First-principles data

Crystal; Space group; Method; Heat of formation [eV/atom]
Hf2PtH2; I4/mmm; SevenNet-0 (machine-learned potential); -0.7